First-principles data

Task: estimate the r2SCAN+rVV10 result for C22H26CuF6N6O2Si (P-1).
Answer: local magnetic moment on Cu 0.65 Bohr magnetons